Simulation summary

Crystal, System, Method, Calculated energy gap [eV], experiment
h-MgO, at 8 GPa, r²SCAN0, 6.50, "MgO (phase not stated) at ambient pressure: band gap 7.8 eV (bulk value, approximate)"